DFT results

cubic BiTiPb₂O₆ (#225), at 4 GPa
functional: r2SCAN+rVV10
DOS within ~0.2 eV of EF: 0.188 states/eV per atom

hexagonal SnNbS₄ (#187)
functional: PBE
DOS within ~0.2 eV of EF: 0.567 states/eV per atom

L10 PdNi
functional: r2SCAN
DOS within ~0.2 eV of EF: 1.408 states/eV per atom
⟨vF⟩: 3.023 10⁵ m/s
spin polarization near the Fermi level: -82.39 %
largest local spin magnetic moment μ_spin: 0.934 μB

CsCl-type AgLi, -1% uniaxial deformation along [110]
functional: PBEsol
DOS within ~0.2 eV of EF: 0.294 states/eV per atom
E_strain: 0.347 meV atom⁻¹
uniaxial tensile stress (negative in compression): -0.466 GPa

LiBe2SiGe (P4/nmm)
functional: PBE
remark: doubtful
DOS within ~0.2 eV of EF: 0.213 states/eV per atom

ZrSnTe (P4/nmm)
functional: r2SCAN
remark: doubtful
DOS within ~0.2 eV of EF: 0.187 states/eV per atom

tetragonal NbTa (#129), biaxially strained by -2% in the (001) plane
functional: PBEsol
DOS within ~0.2 eV of EF: 1.425 states/eV per atom

rhombohedral Hf₂CN (#166), biaxially strained by +2% in the (112̄0) plane
functional: PBE
DOS within ~0.2 eV of EF: 0.231 states/eV per atom
⟨vF⟩: 8.794 10⁵ m/s
E_strain: 16.13 meV atom⁻¹
mean in-plane stress σ∥ (positive = tensile): 10.43 GPa

tetragonal AlPd₃Zr₂Cl₂ (#119)
functional: PBE+D3(BJ)
DOS within ~0.2 eV of EF: 0.533 states/eV per atom

hexagonal CuCo (#187)
functional: PBEsol
DOS within ~0.2 eV of EF: 1.034 states/eV per atom
⟨vF⟩: 3.099 10⁵ m/s
spin polarization near the Fermi level: -66.55 %
largest local spin magnetic moment μ_spin: 1.647 μB

hexagonal Ni₂La₂I (#187), biaxially strained by -2.25% in the (112̄0) plane
functional: PBEsol
DOS within ~0.2 eV of EF: 0.933 states/eV per atom
E_strain: 5.411 meV atom⁻¹

B2 AlNi, at 3 GPa
functional: LDA
DOS within ~0.2 eV of EF: 0.391 states/eV per atom
⟨vF⟩: 7.297 10⁵ m/s

BiVTe4 (P2/m), -3.6% biaxial strain in the (001) plane
functional: PBEsol
DOS within ~0.2 eV of EF: 0.552 states/eV per atom
spin polarization near the Fermi level: 26.16 %
largest local spin magnetic moment μ_spin: 0.978 μB
E_strain: 16.48 meV atom⁻¹
mean in-plane stress σ∥ (positive = tensile): -2.613 GPa

orthorhombic Sn₂Ag₃Ni₃ (#25), +1.6% uniaxial deformation along [001]
functional: PBE
DOS within ~0.2 eV of EF: 0.605 states/eV per atom
E_strain: 0.376 meV atom⁻¹
uniaxial tensile stress (negative in compression): 0.658 GPa

antiperovskite Co₃MgC
functional: PBE
remark: doubtful
DOS within ~0.2 eV of EF: 0.636 states/eV per atom
spin polarization near the Fermi level: -58.12 %

Li3Al2Bi2 (C2/m), on the lattice of Li3Al2Sb2
functional: PBE
DOS within ~0.2 eV of EF: 0.277 states/eV per atom